According to r²SCAN, SrRhO3 (I4/mcm) has an E_form of -1.8 eV atom⁻¹.
At the r²SCAN level, perovskite CaPdH3 (Pm-3m) shows a Pd–H nearest-neighbor distance of 1.85 Å and a Ca–H nearest-neighbor distance of 2.62 Å.
According to r²SCAN, Nb3Mn8In (Cm) has a K0 of 88 GPa.
At the r²SCAN+rVV10 shifted to the HSE06 gap level, monoclinic Ba₄PdBi₂Sb₂ (C2/m, #12) shows a static refractive index n(0) of 3.56, an electronic part of the relative permittivity (εel) of 12.7, an index of refraction at 589 nm of 3.99, a zero-frequency electronic birefringence Δn(0) of 0.451, a Δn(589 nm) of 1.053 and a photon energy at which the direct absorption coefficient reaches 1 μm⁻¹ of 1.03 eV.
According to r²SCAN+rVV10, Mg5Al(OH)13·4H2O (P1) has an intralayer electron effective mass of 1.2 mₑ, a conduction-band density-of-states effective mass of 1.0 mₑ, a conduction band effective density of states Nc at room temperature of 2.6e+19 cm⁻³, a ΔE to next CB of 1.03 eV, a hole effective mass mh* of 2.8 mₑ and a hole mass mh along the layers of 1.9 mₑ.
According to r²SCAN with spin–orbit coupling, monoclinic Sr₄BiSbBr₂ (P2/m, #10) has a magnitude of the valence-band spin splitting of 0.00 meV, a valence-band spin-splitting coefficient α of 0.00 eV Å, a SOC-induced conduction-band spin splitting of 0.00 meV and a conduction band spin splitting parameter αc of 0.00 eV Å.
According to r²SCAN, rhombohedral NaTl₂Sc₃F₁₂ (R3̄m, #166) has a Sc-site Vzz of -3.24 ×10²¹ V/m², a Sc-site field-gradient asymmetry parameter of 0.11, an unsigned quadrupole coupling constant (QCC) of Sc of 17.2 MHz and a highest Sc NQR frequency of 3.68 MHz.
At the r²SCAN+rVV10 level, tetragonal Ba₃GeS₅ (I4/mcm, #140) shows a VB1–VB2 splitting of 0.18 eV.
According to r²SCAN, cubic MnCoRuSn (F4̄3m, #216) has an average QTAIM charge of Mn of 0.69 e, an average QTAIM charge of Co of -0.14 e, an average QTAIM charge of Ru of -0.92 e and an average QTAIM charge of Sn of 0.37 e.
At the r²SCAN+rVV10 level, HfTeSe (P3m1) shows a Se-site Vzz of 0.63 ×10²¹ V/m² and a Se-site field-gradient asymmetry parameter of 0.00.
At the r²SCAN+U+rVV10 level, monoclinic PbMnH₂Cl₈ (C2/m, #12) shows a valence-band separation Ev1 − Ev2 within the VBM spin channel of 0.00 eV.
According to r²SCAN, orthorhombic Cu₃Te₂Se (Imm2, #44) has a small-sphere absorption in water over the 400–700 nm range of 54 μm²/μm³ and a small-sphere absorption in water over the 700–1350 nm range of 3.9 μm²/μm³.